First-principles data

When GaAlBiScO6 (R3, No. 146) is calculated with WC, the formation energy is -2.43 eV/atom. We ran r²SCAN on the point defect Ga_Be in BeCd3S2Se2 (Cmm2, No. 35) (1 in every 4 substituted) and found that its lattice constant a is 8.161 angstrom, its lattice parameter b is 8.262 angstrom, its cell length c is 5.801 angstrom, its average distance from the dopant site to its 4 nearest neighbors is 2.428 angstrom and its volume change per atom is 2.954 %. We ran PET-OMAD-S+D3(BJ) (machine-learned potential) on Sc4Sb3AsSe8Te4 (R3m, No. 160) and found that its Hill shear modulus is 32.71 GPa, its Hill-averaged Young's modulus is 81.39 GPa, its C11 is 91.15 GPa, its C12 is 26.26 GPa, its C13 is 37.94 GPa and its C33 is 91.44 GPa. We ran HSE06@PBE on the (11-20) face of BaGeF6 (R-3m, No. 166) (11.2-Å-thick slab) and found that its calculated E_g is 7.88 eV. When the (11-20) surface of GePbCSn (P3m1) (8.1 Å film) is calculated with PET-OMAD-S (machine-learned potential), the surface energy is 0.56 J/m2. When the (0 1 0) face of HgPb3SeTe3 (Amm2, No. 38) (6.1-Å-thick slab) is calculated with GGA-PBE, the IP is 4.38 eV. We ran PBE+D3(BJ) on a 2D form of GaInSSe (R3m, No. 160) (layer count 3) and found that its calculated E_g is 0.95 eV. When the (0 1 0) face of WIrO5 (Amm2, No. 38) (7.8-Å-thick slab) is calculated with GGA-PBEsol, the E_vac − E_F is 5.76 eV. When a 2D form of TiHf2S6 (C2/m, No. 12) (1L) is calculated with GGA-PBEsol (remark: doubtful: it includes the strain energy of another functional's geometry), the formation energy is -1.56 eV/atom. We ran GGA-PBEsol on the (100) surface of HfZrO4 (I-4m2) (4.0 Å film) and found that its IP is 7.39 eV. We ran r²SCAN on a sheet of Ge2SbAlSe5 (P3m1) (1 layer) (remark: doubtful) and found that its EA is 5.01 eV. We ran HSE on P substituting for Si (site 4 of 6) in SiGe (P3m1) (1 in 18) (remark: doubtful: the step to a band edge, which was taken from another method's bands, may not hold here) and found that its calculated HOMO-LUMO energy gap ΔE_HL is 0.000 eV.